Calculated properties

WC gives Ti6Nb3Ni2Pd in Cmmm, orthorhombic (remark: doubtful: it includes the strain energy of another functional's geometry) an excess enthalpy over a mechanical mixture of P4/mmm Ti2NbPd and P4/mmm Ti2NbNi of 6.907 meV per atom.